Simulation summary

At the r2SCAN level, triclinic Na$_{2}$MnSO$_{4}$F$_{2}$ (space group P$\bar{1}$) (element: Na) shows an average Na binding energy of 3.97 eV atom⁻¹, an average open-circuit voltage (OCV) for full sodium removal of 3.97 V, a volume expansion on Na insertion, relative to the empty host of 25.2 %, a ΔE vs. competing phases (all Na extracted) of 31 meV/atom and an energy per unit mass of cathode active material vs. Na of 907 Wh/kg. At the r2SCAN level, O3-TiNaO$_{2}$ (space group R$\bar{3}$m) (element: Na) shows an average Na binding energy of 1.34 eV atom⁻¹, an average open-circuit voltage (OCV) for full sodium removal of 1.34 V, a volume expansion on Na insertion, relative to the empty host of 19.4 %, a ΔE vs. competing phases (all Na extracted) of 168 meV/atom and an energy relative to competing phases after complete removal of sodium of 168 meV/atom.